1. germanium(IV) sulfide (space group P-3m1), carriers: holes, per-atom: 0.1: r2SCAN (remark: the doped crystal may be unstable) superconducting temperature with 0.1 holes per atom in r2SCAN 5.1 K, superconducting temperature by anisotropic theory with 0.1 holes per atom in r2SCAN 5.3 K, electron-phonon coupling λ with 0.1 holes per atom in r2SCAN 0.86, logarithmic mean energy of the phonons that couple with 0.1 holes per atom in r2SCAN 7.9 meV
2. CaAu (space group Cmcm): r2SCAN, from the optical spectrum plasma energy of the free electrons 4.88 eV
3. pyrite-type GeN2 (space group Pa-3): r2SCAN net moment 0.00 μB per atom
4. ordered LiCu$_{2}$Ge$_{0.25}$Si$_{0.75}$ (space group Pm-3m): r2SCAN energy of formation -0.20 eV per atom